Crystal & Method & Remark & Result \\
\hline
tetragonal AlGaAs$_{2}$(112) [zincblende (110)] with an orthorhombic LaFeO$_{3}$(100) overlayer & r²SCAN+rVV10 & - & ideal work of separation 1.65 J/m²; shortest nearest-neighbour distance across the interface 1.80 Å; potential step due to the interface dipole -1.64 eV \\
rhombohedral Ni$_{3}$S$_{2}$(21$\bar{3}$1)/orthorhombic RuAl$_{2}$(001) interface & r²SCAN+rVV10 with HSE06 band edges & this method failed a lab check: a barrier's change between two metals on one substrate & Φ$_{Bn}$ 0.658 eV; Φ$_{Bp}$ -0.0641 eV \\
hexagonal Ti(0001)/orthorhombic BeSiN$_{2}$(010) interface, coincidence cell 4 & r²SCAN+rVV10 with HSE06 band edges & this method failed a lab check: a barrier's change between two metals on one substrate & Φ$_{Bn}$ 2.83 eV; Φ$_{Bp}$ 3.67 eV \\
orthorhombic KO(110)/cubic Si(110) heterojunction & r²SCAN+rVV10 with HSE06 band edges & - & valence-band edge of the film above that of the substrate -2.10 eV; conduction-band edge of the film above that of the substrate 1.02 eV \\